DFT results

We ran HSE on a (10-11) film of RhPt (about 9 Å thick ({533} on the underlying cubic axes), with Ni for the outermost Pt) and found that its calculated bandgap energy is 0.00 eV.

We ran GGA-PBEsol on KCrS2(11-20) (P-3m1, No. 164) (t_film = 3.6 Å) and found that its maximum spin magnetic moment on a single atom is 2.630 μB.

When a (110) film of Mg2AuAg (around 9 Å in thickness) is calculated with TM (remark: doubtful), the E_vac − EF is 4.05 eV.

When Al2SSe2(100) (Imm2, No. 44) (t_film = 11.4 Å) is calculated with PET-OMAD-S+D3(BJ) (machine-learned potential), the surface energy is 0.75 J m-2.

We ran GGA-PBEsol on Nb2VW (P4/mmm, No. 123) (remark: not the ground state; doubtful) and found that its DOS within ~0.4 eV of EF is 1.196 states/eV per atom.

We ran vdW-DF2 on CaZnIn(10-10) (P-62m, No. 189) (t_film = 6.3 Å) (remark: doubtful) and found that its DOS within ~0.2 eV of EF is 0.892 states/eV per atom.

We ran HSE on In2Ga3P4As(100) (Imm2, No. 44) (t_film = 6.0 Å) and found that its calculated bandgap energy is 0.85 eV.

We ran r²SCAN on the (100) surface of VCoGe (Pnma) (6.0 Å film) and found that its surface energy is 1.96 J m-2.

When a Ba_La center (site 2 of 2) in La2W2O9 (P-1, No. 2) (1/4 substitution) is calculated with HSE, the calculated largest spacing between adjacent energy levels near the Fermi level is 2.459 eV, the calculated highest occupied to lowest unoccupied eigenvalue gap is 2.272 eV, the net μ_spin per cell is 1 μB and the maximum spin magnetic moment on a single atom is 0.628 μB.

We ran HSE on an Au_Pt center (site 2 of 3) in Sc2Pt5Ge (Pbam, No. 55) (5% Au doping) and found that its DOS within ~0.4 eV of EF is 0.331 states/eV per atom.

We ran SevenNet-l3i5+D3(BJ) (machine-learned potential) on a sheet of MgSn4ZnO6 (Cm, No. 8) (thickness 1 layer) and found that its cleaving energy is 0.30 J m-2.

We ran BEEF-vdW on Ta5Pd(010) (Cmmm, No. 65) (t_film = 6.7 Å) (remark: doubtful: it includes the strain energy of another functional's geometry) and found that its surface energy is 2.92 J m-2.

When VHfTaC3(110) (I4mm, No. 107) (t_film = 8.8 Å) is calculated with r²SCAN, the E_vac − EF is 3.54 eV.

We ran GGA-PBEsol on a Va_Sb× center in SrCu2SnSb2 (P-3m1, No. 164) (supercell size: 24 atoms, reference: pure elements) and found that its formation enthalpy is 2.16 eV.

When a Va_Ni× center (next to 8 Al, 2 Co and 4 Rh) in Rh3CoNi3Al7 (P1, No. 1) (simulation box of 28 atoms) is calculated with GGA-PBEsol, the DOS within ~0.4 eV of EF is 0.456 states/eV per atom.

When a neutral In vacancy in Nb4InGaC2 (P-6m2) (32-atom cell, from the pure elements) is calculated with r²SCAN, the formation enthalpy is 2.27 eV.